{"compound": "FePdAu2", "space_group": "#123", "method": "r2SCAN meta-GGA", "average atomic basin volume of iron from Bader analysis [Å3]": 10.9, "average atomic basin volume of palladium from Bader analysis [Å3]": 15.3, "average atomic basin volume of gold from Bader analysis [Å3]": 18.1}
{"compound": "Gd3Y13O24", "space_group": "#5", "method": "r2SCAN meta-GGA", "average atomic basin volume of gadolinium from Bader analysis [Å3]": 15.2, "average atomic basin volume of yttrium from Bader analysis [Å3]": 13.0, "average atomic basin volume of oxygen from Bader analysis [Å3]": 16.2}
{"compound": "Rb2Y2HfS6", "space_group": "C2/m", "method": "r2SCAN+rVV10", "average atomic basin volume of rubidium from Bader analysis [Å3]": 28.0, "average atomic basin volume of yttrium from Bader analysis [Å3]": 14.3, "average atomic basin volume of hafnium from Bader analysis [Å3]": 12.4, "average atomic basin volume of sulfur from Bader analysis [Å3]": 32.7}
{"compound": "ZrCo4Sn", "space_group": "#216", "method": "r2SCAN meta-GGA", "average atomic basin volume of zirconium from Bader analysis [Å3]": 13.3, "average atomic basin volume of cobalt from Bader analysis [Å3]": 12.8, "average atomic basin volume of tin from Bader analysis [Å3]": 18.9}
{"compound": "Li4In3RhO8", "space_group": "#166", "method": "r2SCAN meta-GGA", "average atomic basin volume of lithium from Bader analysis [Å3]": 3.2, "average atomic basin volume of indium from Bader analysis [Å3]": 11.2, "average atomic basin volume of rhodium from Bader analysis [Å3]": 12.2, "average atomic basin volume of oxygen from Bader analysis [Å3]": 13.6}
{"compound": "ZnF2", "space_group": "Pa-3", "method": "r2SCAN meta-GGA", "average atomic basin volume of zinc from Bader analysis [Å3]": 8.6, "average atomic basin volume of fluorine from Bader analysis [Å3]": 11.5}
{"compound": "Ca3Ge2Si2", "space_group": "#71", "method": "r2SCAN meta-GGA", "average atomic basin volume of calcium from Bader analysis [Å3]": 14.8, "average atomic basin volume of germanium from Bader analysis [Å3]": 32.8, "average atomic basin volume of silicon from Bader analysis [Å3]": 25.0}
{"compound": "Pt2CuAg", "space_group": "#160", "method": "r2SCAN meta-GGA", "average atomic basin volume of platinum from Bader analysis [Å3]": 16.9, "average atomic basin volume of copper from Bader analysis [Å3]": 10.8, "average atomic basin volume of silver from Bader analysis [Å3]": 14.7}
{"compound": "HfTi2Fe3", "space_group": "#123", "method": "r2SCAN meta-GGA", "average atomic basin volume of hafnium from Bader analysis [Å3]": 13.1, "average atomic basin volume of titanium from Bader analysis [Å3]": 9.7, "average atomic basin volume of iron from Bader analysis [Å3]": 16.4}
{"compound": "Na2PbMnBr6", "space_group": "#146", "method": "r2SCAN+U+rVV10", "average atomic basin volume of sodium from Bader analysis [Å3]": 9.5, "average atomic basin volume of lead from Bader analysis [Å3]": 25.4, "average atomic basin volume of manganese from Bader analysis [Å3]": 12.6, "average atomic basin volume of bromine from Bader analysis [Å3]": 39.4}
{"compound": "Pd8GaSi2", "space_group": "#12", "method": "r2SCAN meta-GGA", "average atomic basin volume of palladium from Bader analysis [Å3]": 16.2, "average atomic basin volume of gallium from Bader analysis [Å3]": 12.2, "average atomic basin volume of silicon from Bader analysis [Å3]": 9.7}
{"compound": "SrPt2InSn", "space_group": "#11", "method": "r2SCAN meta-GGA", "average atomic basin volume of strontium from Bader analysis [Å3]": 19.3, "average atomic basin volume of platinum from Bader analysis [Å3]": 27.7, "average atomic basin volume of indium from Bader analysis [Å3]": 20.3, "average atomic basin volume of tin from Bader analysis [Å3]": 21.9}
{"compound": "NbZnAl", "space_group": "#38", "method": "r2SCAN meta-GGA", "average atomic basin volume of niobium from Bader analysis [Å3]": 17.4, "average atomic basin volume of zinc from Bader analysis [Å3]": 16.1, "average atomic basin volume of aluminum from Bader analysis [Å3]": 11.7}
{"compound": "RuAl4", "space_group": "#8", "method": "r2SCAN meta-GGA", "average atomic basin volume of ruthenium from Bader analysis [Å3]": 34.1, "average atomic basin volume of aluminum from Bader analysis [Å3]": 10.1}
{"compound": "Hf3Co2RhGa3", "space_group": "P-62m", "method": "r2SCAN meta-GGA", "average atomic basin volume of hafnium from Bader analysis [Å3]": 13.8, "average atomic basin volume of cobalt from Bader analysis [Å3]": 16.9, "average atomic basin volume of rhodium from Bader analysis [Å3]": 18.9, "average atomic basin volume of gallium from Bader analysis [Å3]": 15.5}
{"compound": "MgNi6Al5", "space_group": "#71", "method": "r2SCAN meta-GGA", "average atomic basin volume of magnesium from Bader analysis [Å3]": 4.8, "average atomic basin volume of nickel from Bader analysis [Å3]": 18.0, "average atomic basin volume of aluminum from Bader analysis [Å3]": 6.3}